Computed values

Task: estimate the DFT-r2SCAN result for substitutional Bi on the Sn site (BiSn) in Sn1 Te3 (P4/mmm) (site fraction 1/8) (remark: doubtful).
Answer: substitution energy 0.2 eV